First-principles data

Calculations on RuTaSi in Ima2 (r2SCAN structure, axes c < a < b) with LAK + Boltzmann transport with a constant mean free path (remark: the same calculation in r2SCAN missed its lab check; so anisotropic that a polycrystal's value can lie far from the mean) yield an apparent carrier density from the size of the mean Hall coefficient at 295 K of 0.711 ×10²² cm⁻³ and a Hall mobility at 295 K per nm of mean free path of 3.33 cm²/(V s).
With hybrid DFT (HSE06), we obtain for gold ad-atom on a single freestanding sheet of 2H-phase WTe2 (remark: a further charge may be stable) a most stable charge with Fermi level in mid gap of 0.00 e, a highest stable charge of 1 e and a lowest stable charge of -1 e.